Simulation summary

When NbScC₂ [#123] is calculated with MACE-MPA-0 (machine-learned potential) (remark: without LO-TO splitting), the ω_max(Γ) is 623 cm⁻¹.
We ran PBE on FeTaN2 [P-6m2] and found that its mean density of states in a window of roughly ±0.2 eV centred on EF is 0.333 states/eV per atom, its mean Fermi velocity ⟨vF⟩ is 1.881 10⁵ m/s, its spin polarisation near the Fermi level is 45.54 % and its max. atomic spin moment ms is 3.024 μB.
When AgLiB₂Si₂ [#164] is calculated with PBE, the formation enthalpy is 0.14 eV per atom.
When B₆N₃AsP₂ [#8] (+2% (001) biaxial strain) is calculated with GFN1-xTB (tight binding), the volume is 9.3 Å³ per atom.
When Zn₂CdMgO₄ [#156] (P3m1 atomic arrangement with 20% mixed pairs) is calculated with SevenNet-0 (machine-learned potential), the E_rel (reference: P3m1 ordering, 40% unlike pairs) is 2.131 meV/atom.
We ran PBE on MoWTa₂Si₈ [#35] (-1% (100) biaxial strain) and found that its mean density of states in a window of roughly ±0.4 eV centred on EF is 0.238 states/eV per atom, its energy relative to the unstrained structure is 4.781 meV/atom and its mean in-plane stress (negative in compression) is -5.479 GPa.
We ran LDA on InGaN₂ [#31] (Pm atomic arrangement with 50% mixed pairs) and found that its energy difference ΔE with respect to the P3m1 ordered configuration is -30.07 meV/atom.
When K₂O₆BrCl [#160] (ε = +3.6% along [11̄00], all other strain components zero) is calculated with HSEsol, the theoretical min. direct gap is 5.904 eV.
When sphalerite ZnSe (ε = +2% along [111], all other strain components zero) is calculated with GW (G₀W₀@PBE), the theoretical electronic band gap is 2.22 eV. In experiments on unstrained ZnSe (F-43m), the band gap is 2.67 eV (300 K, direct).
We ran PBE on GeSi4 [R3m] (+3.38% shear strain between [11-20] and [1-100]) and found that its theoretical electronic band gap is 0.28 eV. In experiments on Si0.8Ge0.2 (alloy, amorphous), the optical gap is 1.62 eV (film, hydrogenated (a-Si1-xGex:H), glow discharge).
We ran r2SCAN on TiZrPb₂O₆ [#123] (initially P4/mmm) (remark: doubtful) and found that its CBM effective mass is 0.79 m0.
We ran r2SCAN on rhombohedral BiFeO3 [R3c] (+1.5% biaxial strain in the (0001) plane) and found that its theoretical min. direct gap is 1.883 eV.